DFT results

Q: What does revPBE give for Ba2PbTi3O9 (space group P3m1) (remark: doubtful: the cell and its end members may not have kept one structure)?
A: The mixing energy relative to BaTiO$_{3}$ and PbTiO$_{3}$ in the R3m structure is 1.776 meV atom⁻¹.